When Sr2HfRuO6 [I4/m] is calculated with LAK (remark: doubtful: it includes the strain energy of another functional's geometry), the formation energy is -2.95 eV per atom.

When ordered Ga0.5Al0.5N [Cm] is calculated with PBE0@PBE, the calculated smallest direct gap is 4.684 eV.

When Cl_O (site 2 of 3) in Zr3GeO8 [Cmmm] (substitution level 1/16) is calculated with PBEsol, the calculated widest gap near the Fermi level is 2.287 eV and the calculated gap between filled and empty levels is 0.000 eV.

We ran LDA on the (100) face of Co2NiSi6 [Immm] (7.5 Å slab) and found that its work function is 5.21 eV.